DFT results

With PET-OMat-S+D3(BJ) (machine-learned potential), we obtain for germanium incorporated on the indium sublattice (Ge$_{In}$) (next to 3 As and 1 Sb) in ordered In$_{0.25}$Al$_{0.75}$As$_{0.125}$Sb$_{0.875}$ (space group P3m1, No. 156) (substituted fraction x = 1/6) a substitutional energy of 0.90 eV. Calculations on Hg substituting for Mg in MgCdZn2Se4 (space group Pmm2) (1 in 4) with HSE06 yield a substitutional energy of 2.22 eV.